First-principles data

Compound & Space group & System & Theory & Mean electron mass [m_e] \\
\hline
Ga3SeS2 & Cm & 2D sheet, number of layers: 1 & r2SCAN+D3(BJ) & 0.21 \\